First-principles data

Compound & Symmetry & System & Method & Remark & Result \\
\hline
CdMg2Bi2 & P-3m1 & - & PET-OMat-S (machine-learned potential) & - & bulk modulus K 38 GPa \\
1T-SnSSe & - & (0001) in-plane biaxial strain of +2.4%, no out-of-plane cell relaxation & GW (G₀W₀@PBE) & - & calculated minimum direct energy gap 1.438 eV \\
EuFe$_6$Ga$_2$Ge$_4$ & P6/mmm & - & PBE+U & - & magnetization M 0.2 μB/atom \\
Ga$_5$SbP$_6$ & P3m1 & lattice parameters set to Ga$_5$AlP$_6$ values & GGA-PBEsol & - & electronic DOS in a window of about ±0.4 eV centered on the Fermi energy 0.246 states/eV per atom \\
B2 YIr & Pm-3m & - & BLYP & doubtful: the k-mesh, or the interpolation on it, may be too coarse & electronic DOS in a window of about ±0.2 eV centered on the Fermi energy 0.271 states/eV per atom; mean Fermi velocity ⟨v$_F$⟩ 2.286 10⁵ m/s \\
LaY$_2$LuO$_6$ & Pm & - & GGA-PBEsol & - & minimum distance from La to its nearest neighbors 2.295 Å; longest La bond length in the first coordination shell 2.744 Å \\
VOBr & - & sheet & GGA-PBEsol & - & electronic DOS in a window of about ±0.2 eV centered on the Fermi energy 0.791 states/eV per atom; DOS spin polarization near E$_F$ 99.63 % \\
TiTaSi$_2$ & P-6m2 & - & r²SCAN & - & electronic DOS in a window of about ±0.2 eV centered on the Fermi energy 0.395 states/eV per atom; mean Fermi velocity ⟨v$_F$⟩ 7.025 10⁵ m/s \\